{"compound": "SiGe (F-43m) with Tl on 3.12% of the Ge sites (7.3×10²⁰ cm⁻³)", "system": "ordered alloy, periodic array of neutral dopants, at the undoped r2SCAN lattice, no spin-orbit coupling", "method": "TASK on r²SCAN geometries", "remark": "not checked against measurements", "band velocity renormalization v/v_undoped at the Fermi surface (corrected for Brillouin-zone folding)": 0.98, "spectral weight of the unfolded band at the Fermi surface [%]": 77, "Tl-projected weight of the band at EF [%]": 8.7, "projection of the pristine host band onto the atom the dopant replaces, at the Fermi surface [%]": 1.9}
{"compound": "4H-SiC (P63mc) doped with aluminum to 1.3×10²¹ cm⁻³ (2.78% of the carbon sites)", "system": "neutral dopants periodically arranged on quasi-cubic sites (4 Si neighbors, symmetry 3m), undoped lattice constants from r2SCAN, SOC omitted", "method": "TASK on r²SCAN geometries", "remark": "not checked against measurements; another form is close in energy, and other methods may prefer it", "band velocity relative to the undoped band's (corrected for the array's band folding, valence band, at the level that one hole per dopant would reach)": 0.95, "retained spectral weight of the unfolded valence band at the energy corresponding to one hole per dopant [%]": 76, "share of the band on Al (valence band, at the level that one hole per dopant would reach) [%]": 0.3, "share of the band on the replaced atom before doping (valence band, at the level that one hole per dopant would reach) [%]": 2.0}